tetragonal Cd2GeTe4 (I-4, No. 82) | DFT-LDA | ΔEf -0.19 eV per atom
TiInSn (Cmcm) | HSE | ΔEf -0.16 eV per atom
orthorhombic AlGaLaY (Amm2, No. 38) | GGA-PBEsol | Hill-averaged Poisson ratio 0.289 | polycrystalline longitudinal sound velocity 4.231 km s⁻¹ | polycrystalline shear wave velocity 2.304 km s⁻¹ | θD^el 258.9 K
tetragonal AgMnPt (I4mm, No. 107) | OFR2 | volume per atom 15.5 Å³ per atom